Calculated properties

InTaO4 (indium tantalum oxide) (Cmmm) | hybrid DFT (HSE06) | theoretical band gap 4.14 eV
Pd2Al5 (C2/c) | DFT (r2SCAN) | theoretical band gap 0.00 eV